Simulation summary

PET-MAD-S 1.6 (machine-learned potential) predicts that ordered Zr₂BSn₀.₅Ge₀.₅ (space group P6̄m2) (remark: without LO-TO splitting) has a maximum zone-center phonon frequency (no LO-TO splitting) of 521 cm⁻¹.